First-principles data

At the B3LYP-D4/C-PCM level, the 2nd intermediate of W-O scission in WO3 wet etching (etchant H3PO4, water solvent, cluster model WO2(OH)-OWO2OH) (1 further explicit water, etchant at 1 mol/L, a path on which the metal first binds the new group; at this point: with the bond whole and a new group other than water on the metal) shows a r(W–O_leaving) of 1.897 Å.